First-principles data

According to HSE06 with spin–orbit coupling, the Al0.25In0.75As/InP0.3125As0.6875 interface on a (001) InP0.3125As0.6875 substrate has an electron barrier from the first layer into the second of -0.184 eV, a hole barrier from the first layer into the second of 0.005 eV, a calculated first layer's gap of 0.784 eV and a calculated second layer's gap of 0.605 eV.
According to HSE06 with spin–orbit coupling, the Al0.875In0.125P/Ga0.875In0.125P interface on a (001) Ga0.875In0.125P substrate has an electron barrier from the first layer into the second of 0.478 eV, a hole barrier from the first layer into the second of -0.468 eV, a calculated first layer's gap of 2.187 eV and a calculated second layer's gap of 2.197 eV.
At the HSE06 with spin–orbit coupling level, the ZnSe/Hg0.5Zn0.4375Mg0.0625S interface on a (110) ZnSe substrate shows an electron barrier from the first layer into the second of -0.960 eV, a hole barrier from the first layer into the second of 0.270 eV, a calculated first layer's gap of 2.323 eV and a calculated second layer's gap of 1.634 eV.
According to HSE06 with spin–orbit coupling, the AlSb0.5As0.5/Al0.375Ga0.625As0.375Sb0.625 interface on a (001) InP substrate has an electron barrier from the first layer into the second of 0.027 eV, a hole barrier from the first layer into the second of -0.430 eV, a calculated first layer's gap of 1.566 eV and a calculated second layer's gap of 1.163 eV.
According to HSE06 with spin–orbit coupling, the GaAs/Zn0.6875Hg0.3125S interface on a (110) GaAs substrate (remark: this method failed a lab check: barrier for electrons) has an electron barrier from the first layer into the second of -0.504 eV.
At the HSE06 with spin–orbit coupling level, the MgSe0.8125S0.1875/InP0.75As0.25 interface on a (110) InP0.75As0.25 substrate (remark: this method failed a lab check: barrier for electrons) shows an electron barrier from the first layer into the second of -0.876 eV.
At the HSE06 with spin–orbit coupling level, the Cd0.6875Hg0.3125S/CdSe0.5S0.5 interface on a (001) InP substrate shows an electron barrier from the first layer into the second of 0.319 eV, a hole barrier from the first layer into the second of -0.139 eV, a calculated first layer's gap of 1.474 eV and a calculated second layer's gap of 1.655 eV.
According to HSE06 with spin–orbit coupling, GaAs/Ge0.9375Sn0.0625 on Ge(110) (remark: this method failed a lab check: barrier for electrons) has an electron barrier from the first layer into the second of -0.097 eV.
At the HSE06 with spin–orbit coupling level, the Hg0.0625Zn0.0625Mg0.875Te/CdTe interface on a (001) CdTe substrate shows an electron barrier from the first layer into the second of -0.740 eV, a hole barrier from the first layer into the second of -0.502 eV, a calculated first layer's gap of 2.508 eV and a calculated second layer's gap of 1.266 eV.
According to HSE06 with spin–orbit coupling, the Al0.75In0.25Sb/In0.8125Ga0.1875As0.6875Sb0.3125 interface on a (001) AlSb substrate has an electron barrier from the first layer into the second of -1.332 eV, a hole barrier from the first layer into the second of 0.051 eV, a calculated first layer's gap of 1.350 eV and a calculated second layer's gap of 0.069 eV.
At the HSE06 with spin–orbit coupling level, the AlP0.6875As0.3125/GaSb0.1875As0.8125 interface on a (001) GaAs substrate shows an electron barrier from the first layer into the second of 0.227 eV, a hole barrier from the first layer into the second of -1.118 eV, a calculated first layer's gap of 1.880 eV and a calculated second layer's gap of 0.989 eV.
According to HSE06 with spin–orbit coupling, the AlSb/AlSb0.75As0.25 interface on a (001) InAs substrate has an electron barrier from the first layer into the second of -0.145 eV, a hole barrier from the first layer into the second of 0.137 eV, a calculated first layer's gap of 1.419 eV and a calculated second layer's gap of 1.412 eV.
At the HSE06 with spin–orbit coupling level, the In0.8125Al0.1875As0.4375P0.5625/InP interface on a (001) InP substrate shows an electron barrier from the first layer into the second of -0.044 eV, a hole barrier from the first layer into the second of 0.129 eV, a calculated first layer's gap of 1.300 eV and a calculated second layer's gap of 1.384 eV.
According to HSE06 with spin–orbit coupling, the AlN/Ga0.9375In0.0625N interface on a (0001) In0.1875Al0.8125N substrate has an electron barrier from the first layer into the second of -1.549 eV, a calculated first layer's gap of 5.067 eV and a calculated second layer's gap of 2.972 eV.
According to HSE06 with spin–orbit coupling, the AlSb0.75As0.25/InAs interface on a (001) InAs substrate has an electron barrier from the first layer into the second of -1.219 eV, a hole barrier from the first layer into the second of 0.107 eV, a calculated first layer's gap of 1.412 eV and a calculated second layer's gap of 0.300 eV.
According to HSE06 with spin–orbit coupling, the Al0.875Ga0.125As0.0625Sb0.9375/GaSb0.8125As0.1875 interface on a (001) InAs substrate has an electron barrier from the first layer into the second of -0.623 eV, a hole barrier from the first layer into the second of -0.362 eV, a calculated first layer's gap of 1.406 eV and a calculated second layer's gap of 0.422 eV.